Computed values

Calculations on trigonal ordered Mg$_{0.75}$Cd$_{0.25}$O (space group P3m1, trigonal) with HSEsol yield a calculated E$_g$^dir of 2.507 eV.
Calculations on orthorhombic AlB$_3$P$_2$As$_2$ (space group Cmm2, orthorhombic) with PBEsol yield a V/N of 15 Å3/atom.
Calculations on tetragonal Al$_3$AsSb$_2$ (space group I$\bar{4}$m2, tetragonal) (-3.6% equibiaxial strain in (001)) with TPSS yield a calculated band gap E$_g$ of 0.9 eV.
With PBEsol, we obtain for rhombohedral ordered InP$_{0.25}$As$_{0.25}$Sb$_{0.5}$ (space group R3m, rhombohedral) (under 1.5 GPa) a lowest optical-branch frequency at the BZ center (negative for an imaginary mode) of 25.70 cm⁻¹.
Calculations on orthorhombic AgNiIn$_2$Bi$_2$ (space group F222, orthorhombic) with r2SCAN (remark: without LO-TO splitting) yield a highest optical phonon frequency at Γ of 139 cm⁻¹.
With PBEsol, we obtain for rhombohedral BaPH (space group R3m, rhombohedral) a θ$_D$^el of 255.4 K.
With HSE06, we obtain for orthorhombic MoPAs (space group Cmc2$_1$, orthorhombic) a formation energy from the elements of -0.5 eV per atom.
With MS-B86bl, we obtain for hexagonal BaCu$_2$ (space group P6/mmm, hexagonal) a formation energy from the elements of 0.0 eV per atom.
With PET-OMat-S (machine-learned potential), we obtain for V3C (space group Cmcm) a bulk modulus B of 248 GPa.
With HSE06+D3(BJ), we obtain for SnMoS4 (space group Pm) (remark: without LO-TO splitting) a highest optical phonon frequency at Γ of 405 cm⁻¹.
Calculations on tetragonal Ca$_4$Pt$_2$FeNiN$_2$ (space group I4/mmm, tetragonal) (+0.8% equibiaxial strain in (001)) with r2SCAN (remark: without LO-TO splitting) yield a highest optical phonon frequency at Γ of 840 cm⁻¹.
Calculations on HfIn2Ga (space group I-4m2) (on the lattice of HfIn2Al) with PET-OMat-S (machine-learned potential) (remark: without LO-TO splitting) yield a highest optical phonon frequency at Γ of 164 cm⁻¹.
Calculations on CaMg7O8 (space group P3m1) with PBEsol (remark: without LO-TO splitting) yield a highest optical phonon frequency at Γ of 574 cm⁻¹.
Calculations on AgGaSe2O8 (space group C2/m) (-1% biaxial strain in the (001) plane) with HSE06 yield a calculated E$_g$^dir of 3.441 eV.
With PBEsol, we obtain for orthorhombic ordered CaCd$_{0.5}$Zn$_{0.5}$Se$_2$ (space group Amm2, orthorhombic) a lowest optical-branch frequency at the BZ center (negative for an imaginary mode) of 29.65 cm⁻¹, an average electronic part of the relative permittivity of 5.564 and a direction-averaged n(0) of 2.359.
Calculations on rhombohedral SrNbO$_3$ (space group R$\bar{3}$c, rhombohedral) with PBEsol yield a formation energy from the elements of -2.9 eV per atom.
Calculations on TiCuAl (space group Immm) (on the lattice of TiAuAl) with HSE06 yield an average DOS within approximately ±0.2 eV of the Fermi level of 0.663 states/eV per atom.
With HSE06, we obtain for NiTi (space group P21/m) (+2.4% shear strain between [100] and [010]) a calculated band gap E$_g$ of 0.0 eV. Measurements on unstrained NiTi (martensite, P21/m) find a band gap of 0 eV (metallic, no gap).
Calculations on LaZnGa (space group Ima2) (on the lattice of LaZnAl) with vdW-DF2 yield an average DOS within approximately ±0.2 eV of the Fermi level of 0.474 states/eV per atom.
Calculations on monoclinic ordered Cs$_{0.5}$K$_{0.5}$InO (space group Cm, monoclinic) with DSH yield a calculated E$_g$^dir of 2.338 eV.
With TASK, we obtain for In2Al2PAs3 (space group P3m1) (+2.4% biaxial strain in the (10-10) plane, other dimensions held) a calculated E$_g$^dir of 1.528 eV.
With PBEsol, we obtain for quartz (silicon dioxide) (space group P3$_1$21, trigonal) a lowest optical-branch frequency at the BZ center (negative for an imaginary mode) of 121.8 cm⁻¹.
With HSE06+D3, we obtain for Mo2SSe2Te (space group Pm) (-1% biaxial strain in the (001) plane) a cell length a of 5.617 Å, a b-axis length of 3.252 Å, a c-axis lattice parameter of 6.916 Å, a ρ of 6.908 g/cm^3, a mean distance to the closest neighbouring atom of 2.471 Å and a smallest first-neighbour distance of selenium of 2.500 Å.
Calculations on TaCuGa2 (space group P4/mmm) with r2SCAN yield a V/N of 15 Å3/atom.